First-principles data

harmonic transition-state theory on optB88-vdW//rev-vdW-DF2 run on AlH(N(CH3)3)* → Al(N(CH3)3)* + H* on the Al/Ru-terminated RuAl(110) surface (remark: the same calculation in rev-vdW-DF2 missed its lab check on barriers) finished: log₁₀ of the forward rate constant k_f (s⁻¹) at 200 °C = 12.7, log₁₀ of the forward rate constant k_f (s⁻¹) at 300 °C = 12.8, log₁₀ of the forward rate constant k_f (s⁻¹) at 400 °C = 12.9, base-10 logarithm of the per-site reverse rate constant in s⁻¹ at 300 °C and unit coverages = 13.1
DFT-PBEsol run on amorphous SiO2 with 4.1 OH per nm², band of the symmetric C-H stretch of CH2 bonded to C and Si (one mode per cell) at the reacting site after the step O-H* + O-Si(nPr)Cl2* → (O)2Si(nPr)Cl* + HCl (earlier: Si(nPr)Cl3 binds at O-H and loses Cl as HCl), 1.5 nm² cell (remark: one small patch, and a learned potential made the glass; the product may have lower forms) finished: mean internuclear distance r of the bonds taking part in the stretch = 1.108 Å
HSE06 on r2SCAN geometries run on non-crystalline In2O3, O atom (bonded to 4 In at 2.10 to 2.22 Å), pristine, quenched model 5 (remark: such values missed their lab check; a learned potential made the glass) finished: C_Q (e²qQ/h) of ¹⁷O = -1.25 MHz
r2SCAN on HSE06 geometries run on sinoite (disilicon dinitride oxide), substitutional Mn impurity at the Si site, charge -2, spin 5/2, about C1 symmetry, nucleus: N with 2 Si at 1.64 Å and 1 Mn at 2.02 Å, 2.02 Å from the atom with the most spin (remark: in a test radical the isotropic part was over 25% off the all-electron value) finished: ¹⁴N isotropic hyperfine coupling constant = 2.24 MHz, ¹⁴N anisotropic hyperfine constant b (A∥ = a + 2b) = 0.46 MHz
optB88-vdW//rev-vdW-DF2 run on reaction Al(dmap)(CH3)2* → Al(CH3)2* + dmap* on Al/Cu-terminated θ-CuAl2(101), dmap: 1-dimethylamino-2-propoxide (remark: this method puts whole depositions too far uphill) finished: reaction energy for separately adsorbed reactants and products = 0.22 eV
HSE06-D3(BJ)//r2SCAN+rVV10 run on (110) facet of CuCl, reaction Cu* + Cl* + HI(g) → Cu vacancy + CuI(g) + HCl(g) at a top Cu atom (originally bonded to 3 Cl), cell area 1.60 nm² (remark: r2SCAN+rVV10 missed its lab check on which materials etch; the whole slab distorted, so it may not be the real surface) finished: overall reaction energy per atom removed = 2.45 eV
RPBE run on hafnium diboride (HfB2) (P6/mmm, #191), AlB2 structure, under uniaxial tensile stress along [0001] (remark: the same calculation in r2SCAN missed its lab check) finished: ideal tensile strength σ_ideal at the first Cauchy stress maximum = 53.1 GPa
rev-vdW-DF2 with HSE06 band edges run on rutile germanium oxide, Pt in an interstitial position, chemical potentials referenced to the elemental phases (remark: a lower state may be missing; an unsure finite-size correction; not checked against measurements) finished: E_form (E_F at midgap) = 6.76 eV, q minimizing the formation energy E_f(q) at E_F = E_g/2 above the VBM = 3 e
harmonic transition-state theory on r2SCAN+rVV10//rev-vdW-DF2 run on the reaction chd* → cyclo[CH2CHCHCHCHCH]* + H* on Rh(111) precovered with 9.9 F per nm², 1.01 nm² cell, chd: 1,3-cyclohexadiene (remark: the same calculation in rev-vdW-DF2 missed its lab check on clean surfaces' barriers; the slab's lower magnetic state isn't used; may be too fast, as any rise to the separated fragments isn't counted) finished: log₁₀ of the forward rate constant k_f (s⁻¹) at 200 °C = 12.8, log₁₀ of the forward rate constant k_f (s⁻¹) at 300 °C = 12.9, log₁₀ of the forward rate constant k_f (s⁻¹) at 400 °C = 13.0
harmonic transition-state theory on r2SCAN+rVV10//rev-vdW-DF2 run on the reaction CH3OH* → CH3O* + H* on Ru(0001) precovered with 5.9 O per nm², 1.02 nm² cell (remark: the same calculation in rev-vdW-DF2 missed its lab check on clean surfaces' barriers) finished: log₁₀ of the forward rate constant k_f (s⁻¹) at 200 °C = 3.3, log₁₀ of the forward rate constant k_f (s⁻¹) at 300 °C = 5.0, log₁₀ of the forward rate constant k_f (s⁻¹) at 400 °C = 6.2, base-10 logarithm of the per-site reverse rate constant in s⁻¹ at 300 °C and unit coverages = 5.3
DFT-r2SCAN run on germanium-I, substitutional Cr atom, neutral defect with 2 unpaired electrons finished: Cr displacement from the ideal lattice site = 0.00 Å
r2SCAN+rVV10 run on sixfold-coordinated site on GaF3(01-12), reaction Ga* + 3 F* + 2 CH3OH(g) → Ga vacancy + GaF(OCH3)2(g) + 2 HF(g) at a top Ga atom (originally bonded to 6 F), cell area 2.01 nm² (remark: this method missed its lab check on which materials etch) finished: overall reaction energy per atom removed = 5.14 eV
r2SCAN ΔSCF run on amorphous In-Zn-O with In:Zn = 5:1, O atom (of a hydroxyl; neighbours Zn at 2.04 Å (which has 5 O), In at 2.23 Å (5 O), In at 2.36 Å (6 O); H at 0.992 Å; 0.99 Å from the defect) at interstitial H (charge +1; as a hydroxyl; nearest metals Zn at 2.4 Å, In at 2.6 Å, Zn at 2.7 Å, In at 2.7 Å and In at 2.8 Å) (remark: a learned potential made the glass; without the cell's charged background, about 0.2 eV higher per unit of positive charge) finished: O 1s core-level binding energy shift relative to the O average in the defect-free film = 1.56 eV
RPBE-D3//r2SCAN+rVV10 run on SiMe3Cl adsorbed on hydroxylated α-Al2O3(0001), with 5.1 terminal OH and 5.1 bridging OH per nm², adsorbed without dissociation, 0.73/nm² (remark: not checked against measurements; at best metastable, as a reacted form is lower in r2SCAN+rVV10) finished: binding energy to the surface (negative if bound) = -0.45 eV
optB88-vdW//rev-vdW-DF2 run on the reaction CoCp(CO)2* → Co(CO)2* + (Cp)* on Co/Si-terminated CoSi(100) precovered with 14.1 Si per nm², 1.56 nm² cell (remark: the same calculation in rev-vdW-DF2 missed its lab check on clean surfaces' barriers; the barrier may be too high, as the path starts above the reactants' lowest state; the surface itself rearranges; DFT didn't follow the whole path) finished: transition-state energy referenced to the vapour-phase reactant = -0.89 eV
CCSD(T)//ωB97X-D3(BJ) run on homogeneous gas-phase silylation step SiH2I2 + SiH2Cl2 → SiHCl2SiHI2 + H2 (remark: not checked against measurements) finished: enthalpy of reaction at 298 K = 6.5 kJ mol⁻¹
r2SCAN+rVV10 run on (0001) face of 4H-SiC with each surface silicon capped by a single OH group, gain peak (mostly the antisymmetric deformation of CH3 bonded to N) in the infrared difference spectrum (after less before, reacting groups only, field normal to the surface, 20 cm-1 line width) of the step O-H* + Hf(NMe2)4 → O-Hf(NMe2)3* + HNMe2, simulation cell of 1.0 nm² (remark: an idealized termination; the product may have lower forms) finished: harmonic vibrational wavenumber ν̃ = 1511 cm-1
r2SCAN molecular dynamics run on gallium antimonide (GaSb) (F-43m, #216), struck Ga lattice atom, E_PKA = 24.8 eV, one run, T = 0 K, 144 atoms, CN = 4 (Sb), initial velocity along [-1 0.15 0.55], 46° off the PKA→bonded neighbor vector, impact parameter b = 1.2 Å to Sb 4.9 Å ahead finished: distance between the recoiling atom and its original site 653.06 fs into the recoil = 0.41 Å, distance between the recoiling atom and its original site 976.9 fs into the recoil = 0.50 Å, distance between the recoiling atom and its original site 1464.4 fs into the recoil = 0.48 Å, distance between the recoiling atom and its original site 2196.99 fs into the recoil = 0.07 Å
PBEsol ΔSCF on HSE06 geometries run on pseudomorphic Si0.5Ge0.5/Si(001), Si atom (bonded to 4 Si at 2.34 to 2.43 Å; 2.3 Å from the defect's centre; 2.0 Å into the Si from the interface) at a Si vacancy (charge -1; spin moment 1 μB; 3.4 Å into the Si from the interface) in a stack (remark: atoms' shifts narrowly missed their lab check; one small model of the interface; the mean of any spin-split line; atoms move off their sites; the frozen core made Si's shifts 12% too large in test molecules) finished: Si 2p core-level shift relative to the same atom in the defect-free structure = -0.34 eV
PBEsol ΔSCF on r2SCAN geometries run on wurtzite AlN (P63mc), Y on Al's site next to Zr on Al's site, charge +1, atom: Y with 5 N at 2.15 to 3.04 Å, part of the defect (remark: such values missed their lab check, which had only other elements) finished: Y 3d core-level shift with respect to Y_Al in the 0 charge state = 0.55 eV
DFT-r2SCAN run on wurtzite gallium(III) nitride (P63mc, #186), B-N pair (B_Ga–N_i), charge +2, Cs symmetry, local vibrational mode: the 5th highest of 11, mostly of atoms other than the defect's N and B finished: fractional contribution to the kinetic energy of the mode from one nitrogen atom located 1.47 Å from the defect boron = 0.26, fractional contribution to the kinetic energy of the mode from one nitrogen atom located 1.46 Å from the defect boron = 0.26, fraction of the mode's kinetic energy on an N atom 1.40 Å from the defect N (larger fraction of 2 such atoms) = 0.18, mode KE fraction on an N neighbour at 1.40 Å from the defect N (lower value of 2 such neighbours) = 0.18, KE(defect B)/KE(mode) = 0.07
ωB97X-D3(BJ) run on gas-phase ligand exchange Ir(Me-amd)(CO)2 + AlH3 → IrH(CO)2 + AlH2(Me-amd), Me-amd: N,N'-dimethylacetamidinate finished: reaction entropy change ΔS at 298 K and a pressure of 1 bar = 29.6 J/(mol K), reaction zero-point energy change ΔE_ZPE = 6.2 kJ mol⁻¹
r2SCAN on HSE06 geometries run on rutile SnO2 (P42/mnm), Ga on Sn's site next to Zn on Sn's site, charge -2, spin 1/2, about Cs symmetry, nucleus: Sn with 6 O at 1.99 to 2.14 Å, 2.14 Å from the atom with the most spin (remark: the isotropic part lacks core polarization) finished: Fermi contact term of the ¹¹⁹Sn hyperfine interaction = 174 MHz, ¹¹⁹Sn dipolar hyperfine coupling T (A∥ = a_iso + 2T) = 7.78 MHz
ωB97M-V//r2SCAN+rVV10 run on β-PbF2(111), reaction Pb* + 2 F* + SiI4(g) → Pb vacancy + PbFI(g) + SiFI3(g) at a top Pb atom (originally bonded to 7 F), 1.35 nm² cell (remark: r2SCAN+rVV10 missed its lab check on which materials etch; may include a rearrangement of the surface; the vacancy's form may be peculiar to r2SCAN+rVV10) finished: overall reaction energy per atom removed = 1.69 eV